## Cd₃Se₂Te (P2/m)
DFT-PBEsol results
energy of formation: -0.38 eV per atom

## C₄H₁₀Br₂CuN₁₀ (P1̄)
r2SCAN+rVV10 results
remark: doubtful
mean electron mass: 6.04 electron masses

## BaSrFe2O6 (P4/mmm), spins up-up-down
WC results
remark: doubtful
net moment: 0.22 μB per atom

## BaSiN₂O₈ (C2/m)
DFT-HSE06 results
theoretical smallest direct gap: 6.120 eV

## TaMo₃S₂Se₄Te₂ (P3m1)
GAM results
remark: doubtful: it includes the strain energy of another functional's geometry
energy of formation: -0.21 eV per atom

## Ag₂Au₆GaSb (C2)
DFT-HSE06 results
density of states within about 0.2 eV of the Fermi level: 0.220 states/eV per atom

## YPdAl5 (P4/mmm)
DFT-PBEsol results
volume: 18.0 Å³ per atom

## CdMnTe₂ (Cm)
DFT (LDA) results
net moment: 0.00 μB per atom

## CaGeSe₂O₈ (R3̄m), in the CaGeS₂O₈ lattice
SCAN results
mean electron mass: 0.45 electron masses

## FeCo₃Au₃ (Cm), uniaxial strain ∥ [100]: -3%
EAM (force field) results
volume: 13.6 Å³ per atom

## V₇AlN₂ (Fm3̄m)
DFT-PBEsol results
bulk modulus: 235 GPa

## In₂PAs (Pm)
DFT (LDA) results
remark: doubtful: it includes the strain energy of another functional's geometry
energy of formation: -0.20 eV per atom

## Fe₅Co (P2/m)
DFT-PBEsol results
volume: 11.0 Å³ per atom

## CaGa4O7 (C2/c)
DFT-r2SCAN results
mean electron mass: 0.37 electron masses

## Ba₃CdO₄ (Cmmm), in the Ba₃SrO₄ lattice
DFT-r2SCAN results
remark: doubtful
hole mass (harmonic mean over directions): 1.016 m_e

## Zn2V2O7 (C2/c)
DFT-r2SCAN results
largest spin moment on one atom: 0.000 μB